MgZrPdAg in F-43m, No. 216, (1 1 0) facet, slab thickness = 4.6 Å by TM (remark: doubtful: it includes the strain energy of another functional's geometry) → E_surf 1.57 J m⁻²
BaScSi in P4/nmm, No. 129, (1 0 0) facet, slab thickness = 9.5 Å by LDA (remark: doubtful: it includes the strain energy of another functional's geometry) → E_surf 1.11 J m⁻²
MgNi6Ga8 in R-3, No. 148, (0001) facet, slab thickness = 9.6 Å by r2SCAN-L (remark: doubtful: it includes the strain energy of another functional's geometry) → E_surf 1.38 J m⁻²
SnSi8C in R3m, (11-20) surface, 7.5 Å film by PBEsol → E_surf 0.86 J m⁻²
BaLaBi in I4/mmm, No. 139, (1 0 0) facet, slab thickness = 9.9 Å by PBEsol → E_surf 0.63 J m⁻²
WAl in Fd-3m, No. 227, (1 1 0) facet, slab thickness = 8.8 Å by mBEEF → E_surf 2.32 J m⁻²
LaIrZn in Pnma, No. 62, (0 1 0) facet, slab thickness = 8.3 Å by r2SCAN → E_surf 1.14 J m⁻²
MoZn3 in P63/mmc, (0001) surface, 4.4 Å film by MACE-MPA-0 (machine-learned potential) → E_surf 1.18 J m⁻²